A neutral C vacancy (next to 1 Ge and 3 Si) in Ge3Si2C (Cm) (36-atom cell) was studied in GGA-PBE, where its density of electronic states g(E) within roughly 0.4 eV on either side of the Fermi level equals 0.126 states/eV per atom.
Within GGA-PBEsol, a substitutional Mn impurity in beta-tin Si (1 of 32 replaced) is found to have a unit-cell edge length a of 4.769 Å, a cell length c of 2.629 Å, a mean dopant–neighbour distance over the 6 closest atoms of 2.454 Å and a ΔV_atom/V_atom of -0.602 %.